Computed values

(Mg, W) co-doped monoclinic Hf0.5Zr0.5O2 (P21/c) with 6.25% Mg and 6.25% W on the cation sites (σ = 0, single SQS configuration, Hf14Zr14Mg2W2O64) was studied in PBEsol (remark: not checked against measurements), where its average ion-clamped dielectric constant ε∞ equals 5.22.